First-principles data

Calculations on Mn(HCO3)2 (Pbca) with r2SCAN+U+rVV10 yield a computed least direct gap of 4.46 eV.
With DFT-r2SCAN, we obtain for RbPaSe3 (Pnma) a computed least direct gap of 1.15 eV.